According to r2SCAN shifted to the HSE06 gap, Tl3Mg2SbS6 in C2/m has a refractive index at 589 nm (at 31° from c) of 3.00, a refractive index at 589 nm (at 47° from a) of 3.11 and a refractive index at 589 nm (along b) of 3.11.

At the r2SCAN+rVV10 level, NaSbTe2 in R-3m shows a nearest neighbours (Sb–Te) of 3.08 Å and a nearest neighbours (Na–Te) of 3.21 Å.